{"compound": "PbTiO3/KTa0.5Sb0.5O3 interface on a (001) PbTiO3 substrate", "method": "a dielectric-dependent hybrid with spin–orbit coupling", "VBO (PbTiO3 relative to KTa0.5Sb0.5O3) [eV]": 1.595, "computed E_g(PbTiO3) [eV]": 2.467, "computed E_g(KTa0.5Sb0.5O3) [eV]": 5.308}
{"compound": "Cu3Au(100)/Ca3BN3(110) stack", "method": "r²SCAN+rVV10", "remark": "this method failed a lab check: work of separation", "work of separation [J m⁻²]": 1.49}
{"compound": "Pa-3 MgTe2(100) on Fm-3m SrS(100)", "method": "r²SCAN+rVV10", "work of separation [J m⁻²]": 0.33, "minimum distance across the interface d_min [Å]": 3.01, "interface dipole potential step ΔV [eV]": 0.82}
{"compound": "interface between Re(0001) and Sr-terminated SrHfO3(101)", "method": "r²SCAN+rVV10", "film–substrate separation [Å]": 2.63}
{"compound": "Al(001) on TiO2(001) (anatase structure)", "method": "r²SCAN+rVV10 with HSE06 band edges", "n-type barrier height [eV]": 0.04}
{"compound": "TaN on InAlAs2(001)", "method": "r²SCAN with HSE06 band edges", "remark": "this method failed a lab check: a barrier's change between two contacts on one III–V crystal; this method failed a lab check: a barrier's change between two nitrides or other such compounds on Si or Ge", "n-type barrier height [eV]": 0.86, "p-type barrier height [eV]": 0.50}
{"compound": "NdCd(100) on a Ba4As2O(001) substrate", "method": "r²SCAN+rVV10 with HSE06 band edges", "remark": "this method failed a lab check: a barrier's change between two metals on one substrate; 4f levels left out", "n-type barrier height [eV]": -0.13, "p-type barrier height [eV]": 1.26}
{"compound": "LaB6(111) on a Ca3VN3(010) substrate", "method": "r²SCAN+rVV10 with HSE06 band edges", "remark": "this method failed a lab check: a barrier's change between two metals on one substrate", "n-type barrier height [eV]": 1.29, "p-type barrier height [eV]": 0.61}
{"compound": "interface between CoAl(110) and V-terminated VB2(0001)", "method": "r²SCAN+rVV10", "work of separation [J m⁻²]": 4.93, "effective work of adhesion min(W_sep, 2γ_metal) [J m⁻²]": 4.93, "film–substrate separation [Å]": 2.12}
{"compound": "InN(11-20) covered by MgPSe3(0001)", "method": "r²SCAN+rVV10 with HSE06 band edges", "VBO (MgPSe3 relative to InN) [eV]": -1.02, "CBO (MgPSe3 relative to InN) [eV]": 1.30}
{"compound": "Bi(0001) on BaWO4(001) (scheelite structure)", "method": "r²SCAN+rVV10 with HSE06 band edges", "n-type barrier height [eV]": 2.55}
{"compound": "FeAl6(001)/Nb5Si3(110) stack", "method": "r²SCAN+rVV10", "work of separation [J m⁻²]": 3.91, "minimum distance across the interface d_min [Å]": 2.43, "contact potential difference [eV]": 0.39}
{"compound": "hexagonal GaN(10-10) covered by SiO2(001) [P41212]", "experiment": "the interface of GaN with SiO2: valence band offset = 2.4 eV (GaN's edge is the higher, ALD film, XPS), conduction band offset = 3.6 eV (SiO2's edge is the higher, MBE film, in situ XPS/UPS)", "method": "r²SCAN+rVV10 with HSE06 band edges", "VBO (SiO2 relative to GaN) [eV]": -2.44, "CBO (SiO2 relative to GaN) [eV]": 1.92}
{"compound": "interface between Tl(0001) and La-terminated La2SiO5(010)", "method": "r²SCAN+rVV10", "film–substrate separation [Å]": 2.67}
{"compound": "6H-SiC(0001) covered by NiB", "method": "r²SCAN with HSE06 band edges", "remark": "this method failed its lab check", "n-type barrier height [eV]": 1.50, "p-type barrier height [eV]": 1.40}
{"compound": "N-terminated diamond(001) covered by ZrSi", "method": "r2SCAN meta-GGA", "interface energy E_int [J m⁻²]": 2.14}